Computed values

Crystal, Space group, System, Theory, "Mean CLTE, 300 K to 1200 K (MD, universal potential) [ppm/K]", Thermal expansion anisotropy (max − min over the cell axes) from 300 K to 1200 K in MD with a universal interatomic potential [ppm/K]
ScZr, No. 59, temperature: 1200, PET-MAD, 6.8, 8.8